First-principles data

formula & symmetry & system & theory & remark & result \\
\hline
alpha-calcium fluoride & - & fluorine divacancy ($\mathrm{Vac_{F}}$–$\mathrm{Vac_{F}}$), in the q = 0 charge state & r²SCAN & leaves out electrons in basins with no nucleus & average Bader charge of 2 Ca atoms 2.0 Å from the defect center 1.45 e; average Bader charge of 7 F atoms 3.0 Å from the defect center -0.87 e; Bader effective charge of an individual F atom at a distance of 3.1 Å from the defect center -0.87 e; average Bader charge of 4 Ca atoms 3.3 Å from the defect center 1.64 e; average Bader charge of 2 F atoms 4.0 Å from the defect center -0.87 e; average Bader charge of 4 F atoms 4.1 Å from the defect center -0.85 e \\
molybdenum monocarbide (MoC) & #187 & vacancy-assisted Ca migration, Mo-site substitutional–vacancy pair, vacancy also on the Mo site & r²SCAN & - & Bader charge of Ca in the lowest-energy configuration 1.25 e; Ca magnetic moment in the lowest-energy configuration 0 μB; defect-induced volume change upon relaxation, lowest-energy state 0.9 Å³; shortest Ca–C interatomic distance in the most stable configuration 2.44 angstrom; shortest Ca–Mo interatomic distance in the most stable configuration 2.67 angstrom \\
single interstitial Ca atom in a-Al$_3$O$_3$N & - & charge: +2, configurational average over supercells & r²SCAN & a learned potential made the glass & Ca Bader charge, initial configuration of migration 1.56 e; total magnetization at the starting point of the migration path 0.0 μB; distance between Ca and the closest neighboring atom in the initial configuration for migration 2.25 angstrom; strain energy of the glass in the initial state of migration 2.35 eV \\